{"compound": "AlCo₂Ge₂", "space_group": "P-3m1", "method": "BEEF-vdW", "density of states within about 0.4 eV of the Fermi energy [states/eV per atom]": 0.426}
{"compound": "Ti₅S₄", "space_group": "I4/m", "system": "Cl atom occupying a S lattice site (Cl_S), 1-in-12 replacement", "method": "SOGGA", "density of states within about 0.4 eV of the Fermi energy [states/eV per atom]": 0.722}
{"compound": "CoN₂O₂I", "space_group": "Pnma", "system": "neutral vacant O site (Va_O) (site 1 of 2), 48-atom simulation cell", "method": "r²SCAN+D3(BJ)", "theoretical max. energy gap near E_F [eV]": 0.901, "theoretical E_LUMO − E_HOMO [eV]": 0.901}
{"compound": "ZnSrSb₂", "space_group": "P4/nmm", "system": "K atom occupying a Sr lattice site (K_Sr), 1-in-8 replacement", "method": "r²SCAN+SOC", "remark": "doubtful: it includes the strain energy of another functional's geometry", "substitution energy E_sub [eV]": 1.42}
{"compound": "Ba₃O", "space_group": "Cmme", "method": "HSE06", "density of states within about 0.2 eV of the Fermi energy [states/eV per atom]": 0.842}
{"compound": "Ge₃Si₄", "space_group": "I-4m2", "system": "neutral vacant Si site (Va_Si) (site 2 of 4), supercell of 28 atoms, under germanium-rich conditions", "method": "optB86b-vdW", "remark": "doubtful: it includes the strain energy of another functional's geometry", "defect formation energy [eV]": 2.73}
{"compound": "LaCu2Zn4", "space_group": "I4/mmm", "system": "Y substituting for La, 1 in 4", "method": "TM", "density of states within about 0.4 eV of the Fermi energy [states/eV per atom]": 0.315}
{"compound": "Pt5Cu3", "space_group": "R-3m", "method": "SevenNet-0 (machine-learned potential)", "E_f [eV per atom]": -0.14}
{"compound": "LaH2Cl", "space_group": "R-3m", "method": "PET-OMat-S+D3(BJ) (machine-learned potential)", "incompressibility [GPa]": 36}
{"compound": "Sc5BiSe4", "space_group": "Immm", "system": "(010) surface, 8.3 Å film", "method": "HSE06", "work function [eV]": 2.97}
{"compound": "SnO₂(001) surface", "space_group": "Pnma", "system": "11.3 Å slab", "method": "MACE-MPA-0 (machine-learned potential)", "surface energy γ [J m-2]": 0.65}
{"compound": "Lu₄Ba₃O₉", "space_group": "R3", "method": "r²SCAN", "hole effective mass (harmonic mean over directions) [m₀]": 1.145}